DFT results

Calculations on CH3CHCHCCH adsorbed on Mo(321) with detailed balance with unit sticking on RPBE//rev-vdW-DF2 (remark: the same calculation in rev-vdW-DF2 missed its lab check on binding energies) yield a desorption rate constant at 200 °C, log10(k/s⁻¹) of -12.8, a desorption rate constant at 300 °C, log10(k/s⁻¹) of -7.1 and a desorption rate constant at 400 °C, log10(k/s⁻¹) of -3.2.